compound & symmetry & case & method & remark & result & experiment \\
\hline
ZnTe (zinc telluride) & - & (110) face, 10.9 Å film & PET-MAD-S 1.6+D3(BJ) (machine-learned potential) & - & γ_surf 0.49 J/m^2 & surface energy 0.56 J/m² ((110) face, fracture energy, fracture experiments) \\
TaSiC2 & P63mc, No. 186 & Al_Si center, 1 in 8 & DFT (PBE) & - & energy of substitution -0.43 eV & - \\
Al2AsP & P3m1, No. 156 & In_Al center (site 5 of 6), 1 in 18 & PBE+D3(BJ) & - & calculated largest Eg near the Fermi energy 1.135 eV; calculated occupied-unoccupied gap 1.135 eV & - \\
MnZnS2 & P4/mmm, No. 123 & - & DFT-LDA & - & theoretical density 5.149 g/cm3; average nearest-neighbour interatomic distance 2.445 Å; mean nearest-neighbour (NN) distance of manganese for a coordination number of 6 2.459 Å; mean nearest-neighbour (NN) distance of zinc for a coordination number of 6 2.459 Å & - \\
GaScAl2O6 & R3, No. 146 & - & DFT (PBE) & doubtful: it includes the strain energy of another functional's geometry & mixing energy relative to GaAl3O6 and GaSc3O6 in the R3 structure 23.72 meV atom⁻¹ & - \\
Ge2SiN4 & P21/m, No. 11 & (010) face, 4.5 Å film & DFT (PBEsol) & - & γ_surf 2.47 J/m^2 & - \\
anhydrous sodium sulfate-V & - & (010) face, 7.3 Å film & DFT-LDA & doubtful: it includes the strain energy of another functional's geometry & γ_surf 0.66 J/m^2 & - \\
Ta2CSe & Imm2, No. 44 & (010) face, 6.4 Å film & DFT (PBEsol) & - & electron work function 4.70 eV & - \\
Y2Sc3InN6 & Cm & neutral N interstitial, 24-atom cell, from the pure elements & DFT (PBE) & - & formation energy 2.71 eV & - \\
HfZr & P-6m2, No. 187 & - & DFT (PBE) & - & unit cell dimension a 3.217 Å; lattice constant c 5.115 Å & - \\
Ti2CN & R-3m, No. 166 & - & WC & - & average DOS within approximately ±0.4 eV of the Fermi level 0.319 states/eV per atom & - \\
Fe2CoNi & P4/mmm, No. 123 & - & DFT (PBEsol) & - & elastic stiffness c13 178.4 GPa; elastic stiffness c33 259.1 GPa; elastic stiffness c44 141.2 GPa; maximum atom-resolved spin moment 2.465 μB & - \\
TaVO4 & Cmmm, No. 65 & - & DFT (PBE) & - & magnetic moment 0.33 μB per atom & - \\
ZrTiN2 & P4/mmm, No. 123 & V_Ti⁰ center, 32-atom cell, from the pure elements & optB88-vdW & doubtful: it includes the strain energy of another functional's geometry & formation energy 2.85 eV & - \\
InAl2PAs2 & Imm2, No. 44 & - & HSE06@PBE & - & calculated bandgap 1.83 eV & - \\
NbWS2Se2 & P-6m2, No. 187 & Sb_S center, 12.5% Sb & r2SCAN+D3(BJ) & - & average DOS within approximately ±0.4 eV of the Fermi level 0.377 states/eV per atom & - \\
Ge2SbAuTe5 & P3m1, No. 156 & I_Te center (next to 6 Ge), 1 in 20 & DFT (PBE) & - & unit cell dimension a 4.255 Å; lattice constant c 16.46 Å; average bond length at the dopant site (6 nearest neighbors) 3.162 Å; relative variation of the volume per atom 1.943 % & - \\
CuSnO2 & P4mm, No. 99 & 2D sheet, 3 layers & rev-vdW-DF2 & - & average nearest-neighbour interatomic distance 2.021 Å; out-of-plane distance between the outermost atoms 10.56 Å; average interlayer spacing 4.498 Å & - \\
Zr2Si & I4/mcm & (101) surface, 4.1 Å film & DFT (PBE) & - & average DOS within approximately ±0.2 eV of the Fermi level 1.056 states/eV per atom & - \\
In2TeSe & Cm, No. 8 & 2D sheet, 2 layers & HSE06@PBE & - & calculated bandgap 1.54 eV & - \\
InGa3P3As & P3m1, No. 156 & V_As⁰ center, 32-atom cell & HSE06+D3(BJ) & - & calculated largest Eg near the Fermi energy 0.428 eV; calculated occupied-unoccupied gap 0.000 eV & - \\
TiMoN & Imma, No. 74 & - & DFT (PBEsol) & - & unit cell dimension a 4.140 Å; unit-cell edge length b 4.252 Å; lattice constant c 8.030 Å; theoretical density 7.417 g/cm3; average nearest-neighbour interatomic distance 2.021 Å; minimum atomic pair distance r_min 1.987 Å & - \\
La2ScInO6 & P21/c, No. 14 & (010) face, 8.6 Å film & DFT (PBE) & - & ionisation energy 5.42 eV & - \\
TaZrS4 & P2/m & neutral S vacancy (next to 1 Ta and 2 Zr), 24-atom cell & r2SCAN+D3(BJ) & - & average outward displacement of the defect's nearest neighbors 0.330 Å; largest displacement of a host atom 0.449 Å & - \\
LiZnPTe3Se & P1, No. 1 & - & DFT (PBEsol) & doubtful: the cells may differ in a second way, such as a distortion that only some of them made, so their differences needn't come from the stated change & cell volume per atom 28.3 Å³ per atom & - \\
Pt & Fm-3m & (001) surface, 3.9 Å film & r2SCAN meta-GGA & - & average DOS within approximately ±0.2 eV of the Fermi level 1.807 states/eV per atom & - \\
In2PSb & P3m1 & (11-20) surface, 8.9 Å film & DFT (PBE) & - & calculated lowest direct bandgap 1.003 eV & - \\
GaAl2P3 & - & (010)-oriented film, about 12 Å thick ({110} on the underlying cubic axes), with Sb for the outermost P & HSE06@PBE & - & electron affinity χ 3.85 eV & - \\
bcc elemental iron & - & (001) face, 14.2 Å film & DFT-LDA & doubtful: it includes the strain energy of another functional's geometry & γ_surf 3.60 J/m^2 & Fe (δ, Im-3m): mean surface energy 2.22 J/m² (high temperature, near melting point) \\
In2GaP2As & Imm2, No. 44 & - & HSE06@PBE & - & calculated bandgap 1.45 eV & - \\
LiMg2Sn & Cm, No. 8 & - & DFT (PBEsol) & doubtful: it includes the strain energy of another functional's geometry & E_form -0.15 eV atom⁻¹ & - \\
SrFe2HfO6 & R3, No. 146 & - & BLYP & - & calculated largest Eg near the Fermi energy 0.922 eV; calculated occupied-unoccupied gap 0.922 eV & - \\